Calculated properties

AlCr2Te4 (Fd-3m) by r2SCAN => shear modulus μ 22 GPa, elastic modulus (E) 58 GPa
Hg3BeS4 (I-42m, tetragonal) by an optimally tuned hybrid with spin-orbit coupling => theoretical band gap Eg 1.53 eV
BaCuScS3 (Cmcm) by strained cells' levels (r2SCAN, without spin-orbit coupling) => valence-band deformation potential 2.0 eV
LiWAs (F-43m) by r2SCAN+rVV10 => D_calc 8.94 g/cm³, energy relative to competing phases 737 meV/atom, cohesive energy (E_coh) 4.03 eV per atom, D(EF) 0.75 per eV per atom
3C-silicon carbide, carriers: holes by PBEsol, with the gap widened to HSE06's => optical dielectric constant ε∞ with the gap opened to match HSE06 6.3, ε_static (Eg widened to the HSE06 value) 9.7
Ge3TeSe2 (P3m1, trigonal) by r2SCAN+rVV10 => D_calc 5.75 g/cm³, energy relative to competing phases 55 meV/atom, cohesive energy (E_coh) 3.48 eV per atom
Hg3S2O7 (C2/c, monoclinic) by the Bethe-Salpeter equation (on r2SCAN's bands) => Eb^BSE (lowest singlet exciton) 0.591 eV, energy of the first bright exciton relative to the lowest singlet exciton 0.000 meV, energy spacing from the lowest singlet exciton (S1) to the first nondark one 0.000 meV, total oscillator strength of the first bright excitonic transition 0.16 per nm³, oscillator strength of the first bright exciton along its strongest polarization direction 0.5 per nm³, exciton singlet–triplet splitting 710.1 meV
Ca2OBr2 (100) surface (P21/c, monoclinic) by r2SCAN => E_vac − E_VBM 6.44 eV